Simulation summary

LaTaO4 in P21
functional: r²SCAN
magnetic moment: 0.00 Bohr magnetons per atom

Y-Ir-Ag compound Y2IrAg in Fm-3m, No. 225, (110) facet, sites: 1
functional: RPA, on RPBE's structures
ΔE_H* (RPA): -0.79 eV